DFT results

hydroxylated m-HfO₂(-111) (2.3 terminal and 2.3 bridging OH nm⁻²) after exchange of 1.5 OH nm⁻² for F, reaction OH(surface) + HF(g) → F(surface) + H2O(g), 1.31 nm² cell / r²SCAN+rVV10 (remark: not checked against measurements) / integral reaction energy at this coverage, averaged from zero coverage: -0.58 eV / incremental reaction energy, averaged from 0.8 per nm² up to this coverage: -0.56 eV
reconstructed, initially bare β-Ga₂O₃(010) surface with 7.3 HBr/nm² adsorbed, reaction HBr(g) → HBr(surface, split or whole), 1.37 nm² cell / r²SCAN+rVV10 (remark: not checked against measurements; a rebuilt layer, which a real surface needn't reach) / integral reaction energy at this coverage, averaged from zero coverage: -2.04 eV / incremental reaction energy, averaged from 5.1 per nm² up to this coverage: -1.29 eV
rearranged form of bare C54-TiSi2(001), after adsorbing 0.6 H per nm², reaction H(g) → H(surface), 1.57 nm² cell / rev-vdW-DF2//r²SCAN+rVV10 (remark: not checked against measurements) / integral reaction energy at this coverage, averaged from zero coverage: -2.70 eV
hydroxyl-terminated cubic bixbyite In₂O₃(111) carrying 3.4 bridging OH groups per nm², after 3.4 OH groups per nm² were each replaced by one F, reaction OH(surface) + 1/2 F2(g) → F(surface) + 1/2 O2(g) + 1/2 H2(g), 1.78 nm² cell / rev-vdW-DF2//r²SCAN+rVV10 (remark: not checked against measurements) / integral reaction energy at this coverage, averaged from zero coverage: -0.55 eV
Ni(111) surface carrying 14.4 adsorbed chlorine atoms per nm², with no termination before adsorption, reaction Cl(g) → Cl(surface), 0.62 nm² cell / r²SCAN+rVV10 (remark: this method missed its lab check; a rebuilt layer, which a real surface needn't reach; its electronic state is in doubt) / integral reaction energy at this coverage, averaged from zero coverage: -3.03 eV
Ge(100) slab with H surface coverage of 6.3 atoms per square nanometre, built from the bare p(2×2) surface with buckled dimers, reaction H(g) → H(surface), 1.28 nm² cell / rev-vdW-DF2//r²SCAN+rVV10 (remark: r2SCAN+rVV10 missed its lab check on metals) / integral reaction energy at this coverage, averaged from zero coverage: -2.87 eV
originally adsorbate-free NiSi(010) (space group setting Pnma, shortest cell edge b) after an uptake of 10.6 Br atoms/nm², reaction Br(g) → Br(surface), 1.13 nm² cell / r²SCAN+rVV10 (remark: not checked against measurements; a rebuilt layer, which a real surface needn't reach; the starting surface has a lower form) / integral reaction energy at this coverage, averaged from zero coverage: -2.81 eV
originally bare MgO(100) in which 2.8 O per nm² were replaced by 2 Cl apiece, reaction O(surface) + Cl2(g) → 2 Cl(surface) + 1/2 O2(g), 1.41 nm² cell / rev-vdW-DF2//r²SCAN+rVV10 (remark: not checked against measurements; a rebuilt layer, which a real surface needn't reach) / integral reaction energy at this coverage, averaged from zero coverage: -0.29 eV
HCl/wz-ZnO(10-10) adsorption system (0.7 molecules nm⁻², initially bare surface), reaction HCl(g) → HCl(surface, split or whole), 1.34 nm² cell / r²SCAN+rVV10 (remark: not checked against measurements) / integral reaction energy at this coverage, averaged from zero coverage: -2.21 eV
initially pristine α-Al₂O₃(0001) with HBr adsorbed at 0.7 nm⁻², reaction HBr(g) → HBr(surface, split or whole), 1.37 nm² cell / r²SCAN+rVV10 (remark: not checked against measurements) / integral reaction energy at this coverage, averaged from zero coverage: -2.25 eV
(-111) surface of monoclinic ZrO₂, bare at first, then loaded with 1.5 HBr per nm², reaction HBr(g) → HBr(surface, split or whole), 1.33 nm² cell / r²SCAN+rVV10 (remark: not checked against measurements) / integral reaction energy at this coverage, averaged from zero coverage: -2.25 eV / incremental reaction energy, averaged from 0.8 per nm² up to this coverage: -2.25 eV
Ir(111) surface carrying 7.9 adsorbed nitrogen atoms per nm², with no termination before adsorption, reaction NH3(g) → N(surface) + 3/2 H2(g), 0.76 nm² cell / RPBE//r²SCAN+rVV10 (remark: r2SCAN+rVV10 missed its lab check) / integral reaction energy at this coverage, averaged from zero coverage: 1.40 eV
initially clean TiN(100) after adsorption of 1.4 O atoms per nm², reaction O(g) → O(surface), 0.71 nm² cell / r²SCAN+rVV10 (remark: not checked against measurements; a rebuilt layer, which a real surface needn't reach) / integral reaction energy at this coverage, averaged from zero coverage: -6.10 eV
initially clean diamond(100)-(2×1) with symmetric dimers after adsorption of 11.9 H atoms per nm², reaction 1/2 H2(g) → H(surface), 1.01 nm² cell / RPBE//r²SCAN+rVV10 (remark: r2SCAN+rVV10 missed its lab check on metals; r2SCAN+rVV10's magnetism here may be an artefact) / integral reaction energy at this coverage, averaged from zero coverage: -1.81 eV / incremental reaction energy, averaged from 7.9 per nm² up to this coverage: -1.73 eV
Cu(100) surface carrying 7.9 adsorbed chlorine atoms per nm², with no termination before adsorption, reaction 1/2 Cl2(g) → Cl(surface), 1.01 nm² cell / r²SCAN+rVV10 (remark: this method missed its lab check) / integral reaction energy at this coverage, averaged from zero coverage: -2.42 eV / incremental reaction energy, averaged from 3.9 per nm² up to this coverage: -2.35 eV
Al(100) surface carrying 12.6 adsorbed chlorine atoms per nm², with no termination before adsorption, reaction HCl(g) → Cl(surface) + 1/2 H2(g), 1.27 nm² cell / r²SCAN+rVV10 (remark: this method missed its lab check; a rebuilt layer, which a real surface needn't reach) / integral reaction energy at this coverage, averaged from zero coverage: -1.44 eV
Ru(0001) surface carrying 4.0 adsorbed oxygen atoms per nm², with no termination before adsorption, reaction H2O(g) → O(surface) + H2(g), 0.76 nm² cell / RPBE//r²SCAN+rVV10 (remark: r2SCAN+rVV10 missed its lab check) / integral reaction energy at this coverage, averaged from zero coverage: -0.25 eV
originally bare AlN(10-10) in which 1.1 N per nm² were replaced by 3 Cl apiece, reaction N(surface) + 3 HCl(g) → 3 Cl(surface) + NH3(g), 0.93 nm² cell / HSE06//r²SCAN+rVV10 (remark: not checked against measurements) / integral reaction energy at this coverage, averaged from zero coverage: -5.01 eV
initially bare Pt(111), after adsorbing 3.7 I per nm², reaction HI(g) → I(surface) + 1/2 H2(g), 0.80 nm² cell / RPBE//r²SCAN+rVV10 (remark: r2SCAN+rVV10 missed its lab check; r2SCAN+rVV10's magnetism here may be an artefact) / integral reaction energy at this coverage, averaged from zero coverage: -1.01 eV
4H-SiC(0001), with one H on each top Si atom, after adsorbing 6.1 HF per nm², reaction HF(g) → HF(surface, split or whole), 0.98 nm² cell / RPBE//r²SCAN+rVV10 (remark: r2SCAN+rVV10 missed its lab check on metals; a rebuilt layer, which a real surface needn't reach; on the hexagonally stacked one of this polytype's two terraces) / integral reaction energy at this coverage, averaged from zero coverage: -0.62 eV / incremental reaction energy, averaged from 4.1 per nm² up to this coverage: -0.50 eV
rearranged F-bearing amorphous SiO₂ surface at an adsorbed HF coverage of 2.8 nm⁻², reaction HF(g) → HF(surface, split or whole), 1.45 nm² cell / rev-vdW-DF2//r²SCAN+rVV10 (remark: not checked against measurements; a rebuilt layer, which a real surface needn't reach; one patch of a glass that a learned potential made) / integral reaction energy at this coverage, averaged from zero coverage: -0.69 eV / incremental reaction energy, averaged from 1.4 per nm² up to this coverage: -0.54 eV
Mo(110) surface carrying 1.2 adsorbed nitrogen atoms per nm², with no termination before adsorption, reaction NH3(g) → N(surface) + 3/2 H2(g), 0.84 nm² cell / r²SCAN+rVV10 (remark: this method missed its lab check) / integral reaction energy at this coverage, averaged from zero coverage: -0.88 eV
initially clean RuAl(110) after adsorption of 1.0 I atoms per nm², reaction 1/2 I2(g) → I(surface), 1.00 nm² cell / RPBE//r²SCAN+rVV10 (remark: r2SCAN+rVV10 missed its lab check; its electronic state is in doubt; r2SCAN+rVV10's magnetism here may be an artefact) / integral reaction energy at this coverage, averaged from zero coverage: -1.65 eV
initially clean NiAl(110) after adsorption of 26.0 F atoms per nm², reaction HF(g) → F(surface) + 1/2 H2(g), 0.92 nm² cell / r²SCAN+rVV10 (remark: this method missed its lab check; a rebuilt layer, which a real surface needn't reach) / integral reaction energy at this coverage, averaged from zero coverage: -1.69 eV
initially clean InP(110) after adsorption of 12.2 Cl atoms per nm², reaction Cl(g) → Cl(surface), 1.47 nm² cell / RPBE//r²SCAN+rVV10 (remark: r2SCAN+rVV10 missed its lab check on metals; a rebuilt layer, which a real surface needn't reach) / integral reaction energy at this coverage, averaged from zero coverage: -2.53 eV
mixed H/Br-terminated Si(110), made from the one-H-per-top-Si-atom surface by replacing 0.8 H per nm² with Br, reaction H(surface) + HBr(g) → Br(surface) + H2(g), 1.25 nm² cell / rev-vdW-DF2//r²SCAN+rVV10 (remark: r2SCAN+rVV10 missed its lab check on metals) / integral reaction energy at this coverage, averaged from zero coverage: -0.89 eV
Rh(100) surface carrying 3.5 adsorbed oxygen atoms per nm², with no termination before adsorption, reaction 1/2 O2(g) → O(surface), 1.15 nm² cell / rev-vdW-DF2//r²SCAN+rVV10 (remark: r2SCAN+rVV10 missed its lab check) / integral reaction energy at this coverage, averaged from zero coverage: -2.20 eV / incremental reaction energy, averaged from 0.9 per nm² up to this coverage: -2.20 eV
surface formed by adsorbing HCl on bare GaN(10-10) at an areal density of 3.0 nm⁻², reaction HCl(g) → HCl(surface, split or whole), 0.99 nm² cell / (RPA+rSE)@PBEsol//r²SCAN+rVV10 (remark: not checked against measurements) / integral reaction energy at this coverage, averaged from zero coverage: -3.02 eV
fluorine-modified β-Si₃N₄(10-10), obtained from the clean surface by replacing 0.8 N/nm² with 3 F apiece, reaction N(surface) + 3/2 F2(g) → 3 F(surface) + 1/2 N2(g), 1.32 nm² cell / r²SCAN+rVV10 (remark: not checked against measurements; a rebuilt layer, which a real surface needn't reach) / integral reaction energy at this coverage, averaged from zero coverage: -16.28 eV
(100)-(2×1) Si₀.₅Ge₀.₅ with a single H on each dimer atom, after trading 4.9 H per nm² for Br, reaction H(surface) + HBr(g) → Br(surface) + H2(g), 1.23 nm² cell / HSE06//r²SCAN+rVV10 (remark: r2SCAN+rVV10 missed its lab check on metals; one random arrangement of the alloy) / integral reaction energy at this coverage, averaged from zero coverage: -0.65 eV / incremental reaction energy, averaged from 3.3 per nm² up to this coverage: -0.51 eV
initially bare amorphous InGaZnO4, after replacing 6.0 O per nm² by 2 F each, reaction O(surface) + 2 HF(g) → 2 F(surface) + H2O(g), 1.16 nm² cell / RPBE//r²SCAN+rVV10 (remark: not checked against measurements; one patch of a glass that a learned potential made) / integral reaction energy at this coverage, averaged from zero coverage: -1.21 eV / incremental reaction energy, averaged from 3.4 per nm² up to this coverage: -0.95 eV